Measurements on ZnTe (F-43m) find a surface energy of 0.56 J/m² ((110) face, fracture energy, fracture experiments).
Task: estimate the r2SCAN+rVV10 result for the ZnTe (11-20) surface (P63mc, No. 186).
Answer: surface energy σ 0.44 J/m²

Q: What does RPBE give for the (001) surface of In2SbTe3 (Immm)?
A: The surface energy σ is 0.07 J/m².

Task: estimate the r2SCAN+rVV10 result for the CuHg2InSe4 (102) surface (I-42m, No. 121).
Answer: surface energy σ 0.44 J/m²

Q: What does r2SCAN+rVV10 give for the Ba2Mg17 (10-11) surface (R-3m, No. 166)?
A: The surface energy σ is 0.75 J/m².

Q: What does r2SCAN give for the (010) surface of Li16Ta15SbO48 (Cm)?
A: The surface energy σ is 0.68 J/m².

Task: estimate the r2SCAN result for the (331) surface of Zr4Co2N (Fd-3m).
Answer: surface energy σ 2.13 J/m²

Task: estimate the r2SCAN result for the Fe3Co4Si (114) surface (I4/mmm, No. 139).
Answer: surface energy σ 2.51 J/m²

Q: What does r2SCAN give for the MgTi4N5 (001) surface (I4/m, No. 87)?
A: The surface energy σ is 1.44 J/m².

Q: What does r2SCAN give for the CaSc2O4 (131) surface (Cmcm, No. 63)?
A: The surface energy σ is 1.28 J/m².

Task: estimate the r2SCAN+rVV10 result for the LaNi4B (10-13) surface (P6/mmm, No. 191) (no spin).
Answer: surface energy σ 2.12 J/m²

Task: estimate the PBEsol result for the (041) surface of Zn16Se15Br (Cm).
Answer: surface energy σ 0.31 J/m²

Task: estimate the r2SCAN result for the FeSi-type ZrSb (210) surface.
Answer: surface energy σ 1.22 J/m²